Computed values

crystal; symmetry; method; remark; conduction-band effective mass [mₑ]
CaBi2O6; P-31m; PBEsol; -; 0.33
BiGaO3; R-3, No. 148; LDA; doubtful: it relaxed to a cell whose proportions differ from the given one's by over 8%; 0.99
AgInSe3Sr; Cmcm, No. 63; HSE06; -; 0.12
PbGa2Te4; Cccm; LDA; -; 0.23
Ag2AlCdGaS8Zn3; P1, No. 1; LDA; -; 0.16
CdSeSnTe; P6_3mc, No. 186; r2SCAN+rVV10; doubtful; 0.12
MgSnF6; Fm-3m; MS0; -; 0.62
Mg2SCl2; R-3m; r2SCAN+D3(BJ); -; 0.53
TlTaF6; R-3m; r2SCAN; doubtful: two programs disagree under PBEsol; 2.43
Zr2TaNb5S12; P1; SCAN+rVV10; -; 0.52
AuClSe; P-1, No. 2; LDA; -; 0.29
Al4TeSeS2; R3m; rVV10; -; 0.47
N4SiSnZn2; I-4, No. 82; BLYP; -; 0.17
Hf3TiN4Br4; Pm; r2SCAN+D3(BJ); -; 1.19
Br6CdCsSc; P312, No. 149; r2SCAN; doubtful; 1.51
MgHgZn2S4; I-42m; AK13; -; 0.43
Al4Ge3O14Si; R-3m, No. 166; r2SCAN; -; 0.32
InAlSe3; C2/m; rVV10; -; 0.11
LuHBrI; P63mc; LDA; -; 0.61
Ge2SSe3Sn2; Pm, No. 6; r2SCAN; doubtful; 0.37
As2Ca4MgP2Zn; Cm, No. 8; optB88-vdW; -; 0.34
InMg2NaSe4; I-42m, No. 121; r2SCAN; -; 0.24
GaSc2Al3N6; P3m1; TASK; -; 0.54
Br2ClSrTl; P2_1/m, No. 11; PBEsol; -; 0.72
Sr3BaS4; Pm-3m; rev-vdW-DF2; -; 0.43
O8SiSn6; F-43m, No. 216; WC; -; 0.45
Ag2BaP2Sr; P-3m1, No. 164; TASK; doubtful; 0.98
Li4CaSb2; R-3m; r2SCAN; -; 0.38
half-Heusler AsIrTi; -; r2SCAN; doubtful; 0.24
In6SSe2Te3; P1, No. 1; rVV10; -; 0.16
B4NP3; Imm2, No. 44; HSE06; -; 0.38
Ag2B2Te3Se; C2; r2SCAN; -; 0.24